At the DFT-HSE06 level, an N vacancy with added F near the interface of Si3N4 on the polar faces of GaN (5.1 Å into the amorphous Si3N4 from interface 1, the Ga face, (0001), of GaN against Si3N4) (remark: one site in one model; one charge is only metastable; this method missed its lab check) shows an ε(+2/+1) − E_VBM, GaN of 3.87 eV.